| Formula | Case | Functional | Remark | E(+2/+1) − EV, with EV of amorphous HfO₂ [eV] | Ec − E(+2/+1), amorphous HfO₂ [eV] | Thermodynamic charge-state transition energy (+1/0) from the valence band top of InAs [eV] | Trap level (+1/0) below EC of InAs [eV] | E(+1/0) − EV, with EV of amorphous HfO₂ [eV] | Ec − E(+1/0), amorphous HfO₂ [eV] |
|---|---|---|---|---|---|---|---|---|---|
| As monovacancy near the interface of HfO₂-capped, In-terminated InAs(001) | 5.0 Å into the InAs from interface 1, the upper cation-terminated (001) face of InAs against HfO2, at a site bonded to 4 In | HSE | one site in one model; one charge is only metastable; this method missed its lab check | 2.24 | 3.31 | 0.81 | -0.57 | 3.33 | 2.22 |